* monoclinic Ti8NiSb2 (space group C2/m): r2SCAN mean atomic volume 17.0 A^3/atom
* hexagonal Sc3IrIn3Sn2 (space group P-62m): r2SCAN formation energy from the elements -0.59 eV atom⁻¹
* tetragonal K4Mg3H10 (space group I4/mmm): r2SCAN number of electrons in occupied 3p states per K atom 6.0, occupied K 3p band centre relative to the VBM -12.87 eV, number of electrons in occupied 1s states per H atom 1.6, occupied H 1s band centre relative to the VBM -1.66 eV
* orthorhombic BaEuAl4O8 (space group Imm2): r2SCAN shifted to the HSE06 gap index of refraction along a at a wavelength of 589 nm 1.72, refractive index n along [010] at λ = 589 nm 1.72, refractive index along the c axis at 589 nm 1.73
* trigonal CaLaAl2Si2 (space group P-3m1): r2SCAN unscreened Drude plasma energy 3.42 eV, smallest principal value of unscreened ħω_p 3.06 eV, lowest volume plasmon energy E_p 13.70 eV, fraction of incident sunlight absorbed by an opaque specimen 52 %, daylight transmission at 10 nm thickness 33 %, bandwidth of hyperbolic dispersion 0.00 eV
* YV2Si2 (space group I4/mmm): r2SCAN mean Bader basin volume V_Bader of Y 14.7 Å^3, mean Bader basin volume V_Bader of V 12.7 Å^3, mean Bader basin volume V_Bader of Si 21.6 Å^3
* orthorhombic Mg3RhSn (space group Cmcm): r2SCAN ρ × λ (worst axis) 22.3 ×10⁻¹⁶ Ω m²
* ZnS2O7 (space group P-1): r2SCAN shear modulus μ 20.9 GPa, E-modulus 51.8 GPa, Poisson's ratio σ 0.24, density 3.03 g cm⁻³, modulus of hydrostatic compression 26.1 GPa, universal elastic anisotropy (A_U) 1.6